Calculations on the gas-phase reaction AlMeCl2(AsH3) → AlMeCl2 + AsH3 with PBE0-D3(BJ) yield an interatomic distance from aluminum to the arsenic atom of the leaving ligand in the reactant of 2.631 Å, a cumulative Wiberg-Mayer bond order of the leaving ligand to the remaining fragment of 0.47, a relaxed stretching force constant of the bond being broken of 49 N/m, a net charge on the dissociating ligand in the undissociated reactant from Bader analysis of 0.05 e and an electronic dissociation energy to unrelaxed fragments of 82 kJ/mol.